Formula, System, Functional, Remark, Initial-state O 1s binding-energy shift (relative to its element's mean in the defect-free film) [eV], Initial-state O 1s binding-energy shift (relative to the same atom without the defect) [eV]
low-density a-InGaZnO4 (ρ = 5.24 g/cm³), "O atom (bonded to 2 In and 2 Zn; 3.12 Å from the defect) at an O vacancy (charge +2; the missing O was bonded to 1 In, 1 Ga and 1 Zn; nearest metals Zn at 2.2 Å, Ga at 3.0 Å, Zn at 3.4 Å, In at 3.4 Å and Zn at 3.4 Å)", r2SCAN meta-GGA, "not checked against measurements; a learned potential made the glass; the structure isn't a minimum in HSE06; includes a lasting rearrangement of the glass; without the cell's charged background, about 0.2 eV higher per unit of positive charge; with the core hole its sign may differ", 0.33, -0.01